Calculated properties

r²SCAN predicts that Pd4AsS7 (P21) has an incompressibility of 57 GPa.

r²SCAN gives Pd15CuBeBi7 (P1) an incompressibility of 111 GPa.

r²SCAN predicts that Zr3Ru2Ag2 (I4/mmm) has an incompressibility of 136 GPa.

In the lab, Ca3Fe2Si3O12 (Ia-3d) shows a bulk modulus of 159 GPa (andradite, single crystal, isothermal, static compression). r2SCAN+U+rVV10 predicts that andradite garnet Ca3Fe2Si3O12 has an incompressibility of 160 GPa.

r2SCAN+D4 predicts that Bi2Po3 (C2/m) has an incompressibility of 25 GPa.

r2SCAN+rVV10 predicts that BiTa6O10(AsO4)5 (P1) has an incompressibility of 84 GPa.

r²SCAN gives La5IrS4 (I4/m) an incompressibility of 73 GPa.

r2SCAN+rVV10 predicts that Cs6PdI4 (R-3c) has an incompressibility of 9 GPa.

r²SCAN gives Au4GeAs7 (P1) an incompressibility of 56 GPa.

r²SCAN gives TlTa8W6Si14N35 (P-6) an incompressibility of 98 GPa.

r²SCAN gives LaInSbN (R3m) an incompressibility of 69 GPa.

r2SCAN+rVV10 predicts that Er9Zr2Co2Ni6Bi11 (C2) has an incompressibility of 89 GPa.

r²SCAN gives CrO(PO4) (P4/n) an incompressibility of 39 GPa.

r²SCAN predicts that tantalum arsenide (P-6m2) has an incompressibility of 185 GPa.

r²SCAN gives Mo26Sb (Im-3m) an incompressibility of 264 GPa.

r²SCAN predicts that Ag2ZnGeS4 (Pc) has an incompressibility of 65 GPa.

r²SCAN predicts that Cr2Zr2TiO12 (P-1) has an incompressibility of 102 GPa.

r²SCAN predicts that Ga2Al2GeSb2Te (P222) has an incompressibility of 54 GPa.

r²SCAN gives Mg2Ni3O6 (C2/m) an incompressibility of 155 GPa.

r2SCAN+rVV10 gives AgTaS3 (Cmcm) an incompressibility of 98 GPa.

r2SCAN+rVV10 gives Pr7SBr12 (R-3) an incompressibility of 27 GPa.

r²SCAN predicts that Eu2HfN3 (P-3m1) has an incompressibility of 159 GPa.

r²SCAN gives FeCoSb (F-43m) an incompressibility of 145 GPa.

PBEsol gives In2GeTe (P-4m2) an incompressibility of 42 GPa.

r²SCAN predicts that NiZrTe2 (Pmna) has an incompressibility of 26 GPa.

r²SCAN predicts that Pd5Ge2 (C2/c) has an incompressibility of 144 GPa.

r2SCAN+rVV10 predicts that ordered InAs0.25P0.75 (Amm2) has an incompressibility of 68 GPa.

r²SCAN predicts that U2ZrN3 (P-3m1) has an incompressibility of 217 GPa.

r²SCAN predicts that Hf2TaW2C5 (P3m1) has an incompressibility of 320 GPa.

r2SCAN+rVV10 gives Ca3Pr4C2Br10 (P-1) an incompressibility of 26 GPa.

r²SCAN predicts that FeMoN2 (P63mc) has an incompressibility of 290 GPa.

r2SCAN+U+rVV10 gives Fe17O18 (P-1) an incompressibility of 169 GPa.